DFT results

| Crystal | Case | Functional | Remark | Ta-N bond length (min) [Å] | Longest Ta–N bond [Å] | Surface–adsorbate Ta–O bond length [Å] |
|---|---|---|---|---|---|---|
| clean c-TaN(100) with a distorted structure | surface Ta atom (bonded to 5 N, and to O of the adsorbate; 0.5 Å below the adsorbate-free surface's top heavy atom; one of 2 alike) beside intact adsorbed O2, surface concentration Γ = 0.65 nm⁻² | r²SCAN+rVV10 | the thin slab distorts; the surface is metastable, as it has a lower form; at best metastable, as a reacted form is lower | 2.19 | 2.36 | 1.98 |